Calculated properties

compound & system & theory & remark & binding energy (positive if bound) relative to interstitial F 4.8 Å into the amorphous Al2O3, Fermi level at the VBM of amorphous In3GaZn2O8 [eV] & Eb(F) referenced to F interstitial 4.8 Å inside a-Al2O3, bound > 0, EF = midgap of a-In3GaZn2O8 [eV] & E_bind (> 0 if bound) relative to interstitial F 4.8 Å into amorphous Al2O3, EF at CBM (a-In3GaZn2O8) [eV] \\
\hline
O vacancy with added F near the amorphous Al2O3/amorphous In3GaZn2O8 interface & 0.4 Å into the amorphous Al2O3 from interface 1 & DFT (r2SCAN) & one site in one model; a lower structure may be missing; not checked against measurements & 1.20 & 1.20 & 1.20 \\